Within GGA-PBEsol, PbIn2P2 (space group Cmcm) (-1.6% uniaxial deformation along [100]) is found to have an energy relative to the unstrained cell of 2.693 meV/atom and a uniaxial stress, positive in tension of -2.114 GPa.
Ge9Si (space group R3m) (+2.25% shear strain between [1-100] and [0001]) was studied in GFN1-xTB (tight binding), where its energy relative to the unstrained cell equals 1.163 meV/atom and its shear stress equals 0.676 GPa.
ZnSiN2 (space group R3m) (+3% (10-10) biaxial strain) was studied in PET-OMAD-S (machine-learned potential), where its energy relative to the unstrained cell equals 19.09 meV/atom and its mean in-plane stress, positive in tension equals 9.187 GPa.
ZrLi8O6 (space group R-3) (+5.4% [11-20]/[1-100] shear strain) was studied in SevenNet-l3i5+D3(BJ) (machine-learned potential), where its energy relative to the unstrained cell equals 4.562 meV/atom and its shear stress equals 3.052 GPa.
Within GGA-PBEsol, Ga2ZnSe4 (space group Ama2) (-1% (001) biaxial strain) is found to have an energy relative to the unstrained cell of 1.151 meV/atom and a mean in-plane stress, positive in tension of -0.681 GPa.
B2 ZnAu (+4.5% [001]/[110] shear strain) was studied in MACE-MPA-0 (machine-learned potential), where its energy relative to the unstrained cell equals 4.250 meV/atom and its shear stress equals 1.885 GPa.
Within PBE+D3(BJ), ordered BiTe0.5Se0.5 (space group P3m1) (-3% uniaxial deformation along [1-100]) is found to have an energy relative to the unstrained cell of 4.531 meV/atom and a uniaxial stress, positive in tension of -1.531 GPa.
RuCo3Si8 (space group R-3m) (+2.4% uniaxial strain along [1-100], other dimensions held) was studied in PET-OMat-S (machine-learned potential), where its energy relative to the unstrained cell equals 4.437 meV/atom and its uniaxial stress, positive in tension equals 4.312 GPa.